According to rVV10, Co2Cu2Al [Imm2] has a magnetic moment per atom of 0.50 Bohr magnetons per atom.
At the rSCAN level, a sheet of CrSiS3 (remark: not the ground state) shows a magnetic moment per atom of 0.60 Bohr magnetons per atom.